Within r2SCAN ΔSCF, Au on Hf's site in monoclinic HfO2 in P21/c (charge +1, atom: O with 1 Au at 1.98 Å and 2 Hf at 2.10 to 2.13 Å, 2.0 Å from the defect) (remark: such values missed their lab check; less sure, as charge may have moved towards the hole) is found to have a ΔE_B(O 1s) relative to the same site in the perfect lattice of 0.97 eV, an O 1s XPS chemical shift vs. the mean of all oxygen sites in the defect-free crystal of 0.73 eV and a final-state relaxation contribution to the O 1s BE shift from the perfect-lattice value at the same site of -0.71 eV.